Simulation summary

We ran r2SCAN on O_i near the a-Al2O3/bixbyite In2O3(001) interface (7.5 Å into the bixbyite In2O3 from interface 1, bonded to 1 In + 2 O at charge +2, bonded to 4 In at charge -2) (remark: one site in one model; one charge is only metastable; the defect moves or rebonds away from this site; its depth differs with its charge; the same calculation in HSE06 missed its lab check) and found that its ε(0/-1) above EV of bixbyite In2O3 is 1.81 eV.